r²SCAN run on hexagonal dizirconium silicide (space group No. 189) finished: resistivity from phonons at 300 K (in the basal plane) = 91.28 μΩ cm, resistivity from phonons at 300 K (along c) = 20.30 μΩ cm, electron-phonon coupling constant λ = 0.270, electrons' mean free path at 300 K = 6.537 nm [expt.: Zr2Si (tetragonal, I4/mcm): resistivity 49.4 μΩ cm]
r²SCAN run on orthorhombic Hf3Pd3CuAu2In3 (space group No. 44) finished: mean distance from Au to its 8 nearest neighbours = 2.874 Å
r²SCAN run on orthorhombic V2Ag3Au5 (space group No. 38) finished: mean distance from Ag to its 12 nearest neighbours = 2.895 Å
r²SCAN run on tetragonal FrInO2 (space group No. 122), under uniaxial strain of -1% in the [100] direction finished: computed smallest direct gap = 2.268 eV